According to transition-state theory on ωB97M-V//r2SCAN+rVV10, the etch step (*Si)2(*SiH)SiH + HCl(g) → (*Si)2SiHCl + *SiH2 (HCl breaking the Si-Si dimer bond) on Si(100)-(2×1), with one H on each dimer atom (1.18 nm² cell) (remark: r2SCAN+rVV10 missed its lab check on barriers) has a log10 of the rate of crossing the barrier in s⁻¹ (from the gas at 1 Torr, per free site, 25 °C) of -19.7, a log10 of the rate of crossing the barrier in s⁻¹ (from the gas at 1 Torr, per free site, 250 °C) of -9.9, a log10 of the rate of crossing the barrier in s⁻¹ (from the gas at 1 Torr, per free site, 600 °C) of -4.6 and a log10 of the rate constant of crossing the barrier in s⁻¹ (from the adsorbed state, 25 °C) of -13.7.

According to transition-state theory on ωB97M-V//r2SCAN+rVV10, the reaction O-Zr(C5H5)(NMe2)2* + NH3 → O-Zr(C5H5)(NH2)(NMe2)* + HNMe2 (co-reactant's ligand exchange; following O-H* + ZrCp(NMe2)3 → O-Zr(C5H5)(NMe2)2* + HNMe2; the grafted Zr is bonded to one O of the surface) on α-cristobalite SiO2(101) surface with a single-silanol density of 4.9 nm⁻² (lateral cell area of 1.63 nm²) (remark: r2SCAN+rVV10 missed its lab check on barriers; a barrierless path may exist; a higher saddle may lie on the way; a lower path may exist; other bonds change too; the products lie above the transition state) has a log10 of the rate of crossing the barrier in s⁻¹ (from the gas at 1 Torr, per free site, 100 °C) of 1.6, a log10 of the rate of crossing the barrier in s⁻¹ (from the gas at 1 Torr, per free site, 200 °C) of 1.4, a log10 of the rate of crossing the barrier in s⁻¹ (from the gas at 1 Torr, per free site, 300 °C) of 1.4 and a log10 of the rate of crossing the barrier in s⁻¹ (from the gas at 1 Torr, per free site, 400 °C) of 1.3.